Computed values

* YInSe2 (R-3m): GGA-PBEsol volume 27.2 Å3/atom
* Cd4HgSe5 (I-4m2): r²SCAN volume 29.0 Å3/atom